crystal; symmetry; system; method; WF [eV]; experiment
Ni2AgCuIn2 intermetallic; P3m1, no. 156; (11-20) face, d_slab = 6.5 Å; TM; 4.52; -
Sc5IrZn4 intermetallic; P4/mmm, no. 123; (1 1 0) face, d_slab = 9.3 Å; BLYP; 2.56; -
SrIrBN; P4/nmm, no. 129; (1 0 0) face, d_slab = 9.4 Å; r2SCAN; 3.74; -
Ag8Al3 intermetallic; C2/m, no. 12; (1 0 0) face, d_slab = 8.8 Å; PBEsol; 4.30; -
nickel; Fm-3m, no. 225; (1 1 0) face, d_slab = 12.2 Å; r2SCAN; 4.34; work function = 5.04 eV (fcc, single crystal, (110) face, photoemission)
NbCoAl intermetallic; Pnma, no. 62; (1 0 0) face, d_slab = 12.1 Å; HSE06; 4.08; -
Sr2Zn6Ga3 intermetallic; P-62m, no. 189; (10-10) face, d_slab = 20.0 Å; rev-vdW-DF2; 3.42; -
palladium phosphide sulfide; P213, no. 198; (0 0 1) face, d_slab = 5.8 Å; rMS-RPBEl; 4.98; -